Simulation summary

1. PtS₂Cl₂ (C2/m), ultrathin sheet, 3L: HISS E_vac − E_VBM 7.84 eV
2. AuAg₄Zn₄ (I4/mmm): r²SCAN average DOS within approximately ±0.2 eV of the Fermi level 0.265 states/eV per atom
3. Fe3Al4 (I4/mmm), (100) surface, 7.4 Å film: MEAM (force field) E_surf 1.68 J m-2
4. Mg₆Si₂N (Fm3̄m), point defect Cd_Mg, on 1 of 48 sublattice sites: optPBE-vdW (remark: doubtful: it includes the strain energy of another functional's geometry) energy of substitution 0.96 eV
5. Ag3Hg (Pm-3m), Sn substituting for Hg, 1 in 8: HSE06 average DOS within approximately ±0.4 eV of the Fermi level 0.220 states/eV per atom
6. lanthanum orthoantimonate (LaSbO₄) (C2/c), (001) slab, 4.1 Å thin film: HISS calculated band gap E_g 4.56 eV
7. HfTi₂Si₂ (P4/mbm), (101) slab, 9.0 Å thin film: PET-OMat-S (machine-learned potential) E_surf 2.26 J m-2
8. RuRh₅Pd₂ (I4/mmm): LDA average DOS within approximately ±0.4 eV of the Fermi level 1.316 states/eV per atom
9. Mg₃Hg₂STe₄ (Cm): r²SCAN volume 32.4 Å3/atom
10. PtCoGe (P3m1): SevenNet-l3i5 (machine-learned potential) compression modulus 168 GPa
11. PbFe₂HfO₆ (Pmn2₁): MS-B86bl (remark: not the ground state) largest atomic spin magnetic moment 4.115 μB
12. Nb₈In (I4/mmm), (110) slab, 20.8 Å thin film: PBEsol electron work function 4.65 eV
13. ditantalum silicide (Ta₂Si) (I4/mcm), (100) slab, 12.3 Å thin film: PBEsol electron work function 3.96 eV
14. Li₉Mg₂CoO₃ (P3̄m1): LDA (VWN) magnetization M 0.07 Bohr magnetons per atom
15. CsRb₃Ir₂Cl₂Br₁₀ (Pmm2): PET-OMat-S (machine-learned potential) volume 34.0 Å3/atom
16. TiPt₂Al, thin film exposing the (110) face, thickness ≈ 8 Å, Ga substituted for the outermost Al: PBEsol avg. NN distance r_NN 2.616 Å, out-of-plane distance between the outermost atoms 6.736 Å, nearest-neighbour separation between a substitutional atom and the host film 2.616 Å